Simulation summary

DFT-r2SCAN run on PdAuSnBi (space group P3m1), neutral Pd-on-Au antisite, 36-atom cell finished: density of states within about 0.4 eV of the Fermi level = 0.438 states/eV per atom
BLYP run on Hf₄AlC₂Te (space group P-6m2, No. 187), neutral Hf on the Al site, 32-site supercell finished: density of states within about 0.4 eV of the Fermi level = 0.412 states/eV per atom
DFT-HSE06 run on α-titanium (space group P6₃/mmc, No. 194) finished: density of states within about 0.4 eV of the Fermi level = 0.724 states/eV per atom
DFT (LDA) run on CuMn₂S₄ (space group Fd-3m, No. 227), N incorporated on the S sublattice, with 6.25% nitrogen finished: density of states within about 0.4 eV of the Fermi level = 0.540 states/eV per atom, spin polarisation near the Fermi level = -41.62 %, net spin moment of the cell = 19.93 μB, largest spin moment on one atom = 2.435 μB
r²SCAN+SOC run on HfTi3Al2C2 (space group P3m1), Nb substituting for Ti (site 3 of 3), 1 in 12 finished: density of states within about 0.4 eV of the Fermi level = 0.349 states/eV per atom
DFT-HSE06 run on Mg5MnPt6 (space group Immm) finished: density of states within about 0.4 eV of the Fermi level = 0.189 states/eV per atom, spin polarisation near the Fermi level = -4.20 %, largest spin moment on one atom = 4.411 μB
DFT (LDA) run on ScRuGa (space group P-62m, No. 189), neutral Ru on the Ga site (next to 3 Ru and 6 Sc), 27-site supercell finished: density of states within about 0.4 eV of the Fermi level = 0.627 states/eV per atom
DFT-HSE06 run on HfFeCo4 (space group F-43m), neutral H interstitial, 24-atom cell (remark: doubtful: the cells may be in different spin or electronic states, so their differences needn't come from the stated change) finished: density of states within about 0.4 eV of the Fermi level = 0.326 states/eV per atom, spin polarisation near the Fermi level = -8.76 %, net spin moment of the cell = 39.56 μB
r²SCAN+SOC run on Sc₃SnCN (space group P-3m1, No. 164) (remark: doubtful) finished: density of states within about 0.4 eV of the Fermi level = 0.347 states/eV per atom
r²SCAN+D3(BJ) run on In6As5Sb (space group P-1) finished: density of states within about 0.4 eV of the Fermi level = 0.438 states/eV per atom
DFT-HSE06 run on Sn₆GeSi₅ (space group Pm, No. 6) finished: density of states within about 0.4 eV of the Fermi level = 0.027 states/eV per atom
rev-vdW-DF2 run on HfNi2Si2 (space group I4/mmm), Ca substituting for Hf, 1 in 5 finished: density of states within about 0.4 eV of the Fermi level = 0.569 states/eV per atom
DFT-PBEsol run on plutonium(IV) oxide (PuO₂) (space group Fm-3m, No. 225), P incorporated on the O sublattice, with 6.25% phosphorus (remark: doubtful) finished: density of states within about 0.4 eV of the Fermi level = 1.213 states/eV per atom, spin polarisation near the Fermi level = 99.97 %
DFT-PBEsol run on Hf₂IrNi₃Si₄ (space group P-4m2, No. 115), Al incorporated on the Ni sublattice (8-fold site), 1 out of 12 finished: density of states within about 0.4 eV of the Fermi level = 0.364 states/eV per atom
HISS run on T2-Ta₅B₂Si finished: density of states within about 0.4 eV of the Fermi level = 0.232 states/eV per atom
r²SCAN+D3(BJ)+SOC run on ZrNbSe2Te2 (space group P2/m), Bi substituting for Te, 1 in 8 finished: density of states within about 0.4 eV of the Fermi level = 0.536 states/eV per atom
DFT-r2SCAN run on Cr₂Hf₂WC₅ (space group R-3m, No. 166), Mo incorporated on the W sublattice, 1 out of 4 finished: density of states within about 0.4 eV of the Fermi level = 0.307 states/eV per atom, spin polarisation near the Fermi level = 37.65 %, net spin moment of the cell = 17.09 μB, largest spin moment on one atom = 2.254 μB
DFT-HSE06 run on LaPdIn₄ (space group Cmcm, No. 63) finished: density of states within about 0.4 eV of the Fermi level = 0.295 states/eV per atom
DFT-PBEsol run on Ba₄SrSn₃O₁₂ (space group Im-3m, No. 229), neutral O vacancy defect (next to 1 Sn), 40-site supercell finished: density of states within about 0.4 eV of the Fermi level = 0.645 states/eV per atom
DFT-PBEsol run on UMo₂O₆ (space group C2/m, No. 12) (remark: doubtful) finished: density of states within about 0.4 eV of the Fermi level = 0.742 states/eV per atom, spin polarisation near the Fermi level = 61.28 %
DFT-PBEsol run on PtNiCu₂ (space group I4/mmm, No. 139), Fe incorporated on the Ni sublattice, 1 out of 8 finished: density of states within about 0.4 eV of the Fermi level = 1.178 states/eV per atom, spin polarisation near the Fermi level = -12.48 %, net spin moment of the cell = 4.763 μB, largest spin moment on one atom = 3.059 μB
DFT-r2SCAN run on Y6ZrO12 (space group R-3), neutral O interstitial, 38-atom cell finished: density of states within about 0.4 eV of the Fermi level = 0.672 states/eV per atom
r²SCAN+rVV10 run on Sc2BiS (space group R-3m) finished: density of states within about 0.4 eV of the Fermi level = 0.487 states/eV per atom
MS1 run on L12 MnPt₃, Si incorporated on the Mn sublattice, 1 out of 8 finished: density of states within about 0.4 eV of the Fermi level = 0.691 states/eV per atom, spin polarisation near the Fermi level = 22.34 %, net spin moment of the cell = 30.2 μB, largest spin moment on one atom = 4.018 μB